Calculated properties

With DFT (r2SCAN), we obtain for Hf in P63/mmc, hexagonal (in tension along [10-10], other stresses relaxed) (remark: past the first instability in r2SCAN) a lateral strain ε_lat parallel to [-12-10] at 22.5% axial extension of -3.3 %, a lateral strain ε_lat parallel to [-12-10] at 25% axial extension of -3.2 % and a lateral strain ε_lat parallel to [-12-10] at 27.5% axial extension of -3.2 %.
With DD-r²SCAN, we obtain for substitutional Cr on the Ti site (Cr_Ti) in rutile (O2Ti) (net spin 2 μB at charge 0 and 3 μB at charge -1) (remark: depends on the cell's size; such barriers missed their lab check, and real ones can be far lower) a classical barrier for electron capture at charge state 0 (configuration-coordinate diagram) of 0.47 eV and an electron capture barrier from Marcus theory (initial charge state 0) of 0.58 eV.
With ωB97M-V//ωB97X-D3(BJ), we obtain for gaseous Cr(CO)5(OH2) (name: aquapentacarbonylchromium) (remark: not checked against measurements; the double hybrid and the other functionals disagree) a vertical ionization potential of 7.37 eV and an EA (vertical) of 0.55 eV.
With DFT (r2SCAN), we obtain for an In atom (with a share of the trapped electrons; neighbours O at 2.09, 2.10 and 2.11 Å; nearest metal In at 2.74 Å; 1.82 Å from the defect) at an O vacancy (charge 0; the missing O was bonded to 3 In and 1 Zn; nearest metals In at 1.8 Å, In at 2.1 Å, Zn at 2.4 Å, In at 2.4 Å and Ga at 2.9 Å) in amorphous In-Ga-Zn oxide (In:Ga:Zn = 3:1:1) (remark: not checked against measurements; a learned potential made the glass; with the core hole its sign may differ) an initial-state In 1s core-level shift (CLS) from the mean In binding energy in the defect-free film of 0.45 eV and a defect-induced initial-state shift in the In 1s binding energy of the same atom of 0.72 eV.
With HSE06 ΔSCF on r²SCAN+rVV10 geometries, we obtain for a surface O atom (bonded to 2 Al, and to Al of the adsorbate; level with the adsorbate-free surface's top heavy atom; one of 2 alike) beside the adsorbed product of the step (O)2AlMe* + H2O → (O)2Al(OH)* + CH4 (earlier: AlMe3 monomer binds at O-H and loses Me as CH4, then the grafted group loses Me as CH4 to another O-H) on hydroxylated α-Al2O3(0001) (15.3 bridging OH/nm²) (coverage 0.73 per nm²) (remark: its lab check passed, but had no case like this; the product may have lower forms) a binding energy Eb of the oxygen 1s level with respect to the vacuum level of the surface without adsorbates (calibrated to one measured line) of 534.12 eV and a ΔEB(O 1s) relative to the substrate line of -0.03 eV.
Calculations on the reaction Ru(PhEt)(chd)* → Ru(cyclo[CH2CHCHCHCHCH])(PhEt)* + H* on Ru(10-15) precovered with 5.9 O per nm² (1.69 nm² cell, PhEt: ethylbenzene, chd: 1,3-cyclohexadiene) with harmonic transition-state theory on RPBE//rev-vdW-DF2 (remark: the layer rearranges into a higher form than its reference, and a lower one may exist; the search may have missed a lower arrangement of the layer; may be too fast, as any rise to the separated fragments isn't counted) yield a log10 γ (reaction probability per gas-phase collision with the surface, no blocking by the layer, 300 °C) of -8.5.
Calculations on an ordered monolayer of the thiol C11H25NS (R-SH → RS* + ½ H2, R = 11-aminoundecyl) on bare (110)-oriented tungsten surface (4.04 molecules per nm², 2 per cell) with optB88-vdW on rev-vdW-DF2 geometries (remark: this kind of calculation missed its lab check; such changes were mostly too negative; noisy by about 0.05 eV) yield a change in work function after coating (Δφ) of -2.49 eV.
With RPBE-D3//r²SCAN+rVV10, we obtain for SiH2(NHtBu)2 adsorbed on 4H-SiC(0001), with one H on each top Si atom (coverage 0.64 per nm², intact) (remark: not checked against measurements) an adsorption energy (negative if bound) of -0.52 eV.
Calculations on the elementary step CH3NH2* → CH2NH2* + H* at the Al/Ru-terminated (110) surface of RuAl with optB88-vdW//rev-vdW-DF2 (remark: the same calculation in rev-vdW-DF2 missed its lab check) yield a barrier height from the adsorbed reactant to the transition state of 0.80 eV and a transition-state energy referenced to the vapor-phase reactant of -0.44 eV.
Calculations on an extra Y atom in amorphous SiOCN with 11% H (Fermi level at mid-gap) with DD-PBE0 on r²SCAN geometries (remark: not checked against measurements; the glass is a bond-switching model) yield a most stable charge state of 1 e.
With LDA on r²SCAN+rVV10 geometries, we obtain for a vacuum-separated ZrO2 (100) slab containing 6 cation planes and constructed from the non-centrosymmetric orthorhombic structure (space group Pca2_1) (polar axis c, 1×2 cell, bare, doped with 1 Zn for Zr and 1 O vacancy per 51 Å² cell, dopants in the outermost cation layer) (remark: not checked against measurements) a Zn substitution energy, wurtzite ZnO in, monoclinic ZrO2 out of -0.198 eV per Zn and a ΔE_vac(doped) − ΔE_vac(undoped) with ΔE_vac taken as dopant-side face minus far face of 0.05 eV.
Calculations on the first transition state in the aqueous cleavage of the Si-Ge bond of SiH(OH)2-GeH3 (a cluster model of SiGe) by NH2O⁻ (3 further explicit waters, etchant at 1 mol/L, associative path; at this point: Si-O forms) with ωB97M-V/SMD//B3LYP-D4 yield a Wiberg bond index of the Si–Ge bond to the leaving group of 0.87, a partial charge on the central Si from IAO population analysis of 1.27 e, a net atomic charge of the leaving Ge from IAO population analysis of 0.11 e and a Wiberg index for the partially formed Si-O bond of 0.20.
Calculations on Nb segregated at the Σ5 (210)[001] symmetric tilt grain boundary in fcc Rh (one solute atom per 0.81 nm²) with DFT (r2SCAN) (remark: not checked against measurements; the host has moments that may be an artifact) yield a segregation energy to the free surface, referenced to a substitutional solute in bulk Rh, most favourable site on either fracture surface (negative favours segregation) of -0.30 eV.
Calculations on the surface reaction CH3CH(CH3)OH_ads → CH3CH(CH3)O_ads + H_ads on Mo(110) with 8.0 × 10¹⁴ cm⁻² of preadsorbed Cl (1.12 nm² cell) with harmonic transition-state theory on rev-vdW-DF2 (remark: this method missed its lab check on clean surfaces' barriers; any barrier to entering the layer is left out; may be too fast, as any rise to the separated fragments isn't counted) yield a log10 γ (reaction probability per gas-phase collision with the surface, no blocking by the layer, 300 °C) of -5.8.
With PBE0-D3(BJ) on r²SCAN+rVV10 geometries, we obtain for the reaction Ge-Ge + CH3OH → Ge-OCH3 + H-Ge of one molecule with one Ge-Ge bond in amorphous GeSe (at one 2.72 Å bond picked as typical, with the attacked Ge bonded to 2 Se and 1 Ge, and the leaving Ge to 2 Se and 2 Ge at angles of 114°, 115° and 127° to the bond) (remark: the same calculation in r2SCAN+rVV10 missed its lab check on reaction energies; a learned potential made the glass; includes a lasting rearrangement of the glass) a ΔEr with respect to the isolated gas molecule and the empty glass host (exothermic if < 0) of 1.25 eV.
Calculations on the reaction CH3CH(CH3)NCHCH3* → CH3CH(CH3)NCCH3* + H* on Al/Cu-terminated η2-CuAl(001) (axes b < c < a) with r²SCAN+rVV10//rev-vdW-DF2 (remark: the same calculation in rev-vdW-DF2 missed its lab check) yield a barrier height from the adsorbed reactant to the transition state of 0.41 eV and a transition-state energy referenced to the vapor-phase reactant of -1.32 eV.
Calculations on P21/c Hf0.5Zr0.5O2 with 3.12% of the cations replaced by Mg and 6.25% by Ta (stress-free, one quasi-random Zr15Hf14Ta2MgO64 cell) with r²SCAN+rVV10 yield an average clamped static dielectric constant of 19.0, a smallest eigenvalue of the static εr tensor at zero strain change of 15.4, an intermediate principal value of the clamped static dielectric tensor of 19.8 and a largest principal static dielectric constant at fixed strain of 21.6.
Calculations on a hydroxyl's O at interstitial H (charge -1; with two electrons trapped on metals) in amorphous InGaZnO4 generated with a cooling rate of 3 K/ps with LAK on r²SCAN geometries (remark: such values missed their lab check; a learned potential made the glass; some sites may ionize in a larger cell; some sites aren't minima in HSE06; most sites include a lasting rearrangement of the glass; most sites are probably less stable than at charge +1) yield a mean absolute nuclear quadrupole coupling constant C_Q of oxygen-17 across the 4 sites bonded to 1 indium and 1 zinc neighbours of 6.05 MHz.
Calculations on a surface Si atom (bonded to 3 Si, and to Br of the adsorbate; 0.2 Å above the adsorbate-free surface's top heavy atom) beside reacted HBr (split into Br (on Si) and H (on Si)) on clean Si(111)(2×2), adatom–rest-atom model (coverage 0.65 per nm²) with r²SCAN+rVV10 (remark: the real surface's full reconstruction is left out; other products may be lower) yield a bond distance R(Si–Si) of 2.46 angstrom and a distance from surface Si to the bonded Br atom of the adsorbate of 2.24 angstrom.
Calculations on the first transition state in the aqueous cleavage of the In-N bond of In(NH2)2(NH3)-NHIn(NH2)2(NH3) (a cluster model of InN) by F⁻ (3 further explicit waters, etchant at 1 mol/L, a path on which the metal first binds the new group; at this point: In-F forms) with ωB97M-V/SMD//B3LYP-D4 yield a Wiberg bond index of the In–N bond to the leaving group of 0.38, a partial charge on the central In from IAO population analysis of 1.41 e, a net atomic charge of the leaving N from IAO population analysis of -1.02 e and a Wiberg index for the partially formed In-F bond of 0.12.
Calculations on substitutional Lu on the Hf site (Lu_Hf) in ferroelectric orthorhombic HfO2 (charge 0, spin 1/2, about C1 symmetry, nucleus: Lu with 7 O at 2.13 to 2.43 Å, part of the defect, 4.66 Å from the atom with the most spin) with PBEsol on HSE06 geometries (remark: a lower, rearranged state exists; the defect's images may have set the spin's place; the electron may be partly the host's own; the isotropic part lacks core polarization) yield an isotropic hyperfine constant a_iso of lutetium-175 of -4.79 MHz and an anisotropic ¹⁷⁵Lu hyperfine constant b (A∥ = a + 2b) of 11.8 MHz.
Calculations on the 102 O atoms in amorphous In-Zn-O with In:Zn = 5:1 (defect-free, quenched sample 7) with DFT (r2SCAN) (remark: not checked against measurements; a learned potential made the glass) yield an initial-state O 1s XPS shift (std. dev. over atoms) of 0.30 eV, a min. O 1s ΔEB (initial state, vs. mean) of -0.85 eV and a maximum initial-state O 1s binding-energy shift relative to the mean over these atoms of 0.73 eV.
Calculations on MoCl4* dissociation into MoCl3* and Cl* on the Si-terminated (112) surface of tetragonal MoSi2 with 5.6 preadsorbed I atoms per nm² (1.24 nm² cell) with rev-vdW-DF2 (remark: this method missed its lab check on clean surfaces' barriers; the surface itself rearranges; the layer rearranges into a higher form than its reference, and a lower one may exist; the barrier may be too high, as the path starts above the reactants' lowest state; the saddle has no imaginary mode on a rigid slab; the search may have missed a lower arrangement of the layer) yield a barrier height from the adsorbed reactant to the transition state of 0.68 eV.
With RPBE on rescaled r²SCAN geometries, we obtain for P trapped at a vacancy of Zr in ZrN in Fm-3m (P next to 1 N, including the vacancy's formation, P taken from PH3 with release of H2, removed Zr referred to the pure element) (remark: not checked against measurements) a solution energy without ZPE correction of 5.54 eV and an energy of solution corrected for zero-point vibrations using r2SCAN frequencies of 5.37 eV.
Calculations on the reaction O-H* + Ta(OMe)5 → O-Ta(OMe)4* + MeOH (first ligand exchange) on α-cristobalite SiO2(101) with 4.9 single silanols per nm² (1.63 nm² cell) with r²SCAN+rVV10 yield a vacuum-referenced highest occupied level of the unreacted slab of -8.31 eV, an energy of the slab's lowest unoccupied state relative to the vacuum level before reaction of -1.60 eV and a μz(TS) − μz(initial surface) per cell with z pointing out of the surface of 0.63 e Å.
Calculations on subsurface O interstitial at the Si-terminated TaSi2(10-12) surface (the most weakly bound atom of an adsorbed layer of 9.8 O atoms/nm² (10 per cell), with the others left on the surface, most stable site 2.15 to 4.3 Å deep) with rev-vdW-DF2 yield a max. host atom displacement (combined effect of all O in the cell) of 1.23 angstrom and a total host strain energy E_strain from all O atoms in the cell of 5.81 eV.
With PBE0-D3(BJ) on r²SCAN+rVV10 geometries, we obtain for the reaction P=O + HCl → P(Cl)-OH of one molecule with one P=O bond in B- and P-doped silica glass with B:P:Si = 3:2:14 (simulated as Si28B6P4O75) (at one 1.45 Å bond picked for a low transition state, with the attacked P bonded to 4 O, and the double bond's O to 1 P) (remark: the glass is a bond-switching model) a calculated band gap at Γ of the host cell before the molecule is added of 7.81 eV, a calculated Γ-point band gap of the supercell in the pre-reaction complex of 7.25 eV and a calculated band gap Eg of the simulation cell (Γ point, product) of 6.98 eV.
With DFT-PBEsol, we obtain for Ag in Fm-3m (in tension along [211], other stresses relaxed) (remark: past the first instability in r2SCAN) a true stress at 10% elongation of 6.91 GPa, a true stress at 12.5% elongation of 7.61 GPa, a true stress at 15% elongation of 7.98 GPa, a true stress at 17.5% elongation of 8.07 GPa, a true stress at 20% elongation of 7.97 GPa and a true stress at 22.5% elongation of 7.66 GPa.
With DD-RSH-CAM, we obtain for La on Si's site in Si2CN4 in Aea2 (remark: the carriers may be the host's own; this method missed its lab check on levels) a zero-phonon energy for electron capture at a centre of charge 0 of 5.33 eV, a relaxation energy for electron capture in charge state 0 of 1.36 eV, a mean phonon energy Eph for capture of an electron by the 0 charge state of 90 meV, a classical barrier for nonradiative electron capture in the 0 charge state of 2.90 eV, a free-to-bound emission peak (radiative electron capture, initial q = 0) of 3.97 eV and an emission bandwidth at 300 K for electron capture by a center of charge 0 of 0.85 eV.
With r²SCAN ΔSCF on r²SCAN+rVV10 geometries, we obtain for a surface Ti atom (bonded to 8 Si, and to Cl of the adsorbate; level with the adsorbate-free surface's top heavy atom; one of 2 alike) beside reacted SiMe2Cl2 (split into C2H6ClSi (on Si and Ti) and Cl (on Ti)) on clean C54 TiSi2(001) surface (coverage 0.64 per nm²) (remark: its lab check passed, but had no case like this; the thin slab distorts; the surface is metastable, as it has a lower form; its calibration, in a metal, may not carry over; other products may be lower) a Ti 2p3/2 BE (vs. EF, one-point calibration to experiment) of 453.98 eV.
Calculations on interstitial C (C_i) in monoclinic O2Zr in P21/c, monoclinic (net spin 0 μB at charge +2 and 1 μB at charge +1) with DFT (r2SCAN) (remark: one charge is never the lowest (negative U); the host also self-traps holes; such values missed their lab check) yield an emission bandwidth at 0 K for hole capture by a center of charge +1 of 0.68 eV.
Calculations on substitutional Cu_Al at the coincidence boundary between NiAl (110) and two graphene sheets (one solute atom per 1.04 nm², matched at 9:20 surface cells, rotated by 30°, graphene strained by 0.8% and -1.2%) with r²SCAN+rVV10 (remark: not checked against measurements; an idealized interface, with no sites tried inside the graphene) yield an impurity segregation energy at the most favourable site with respect to a substitutional lattice site in bulk NiAl (negative = exothermic) of 0.15 eV.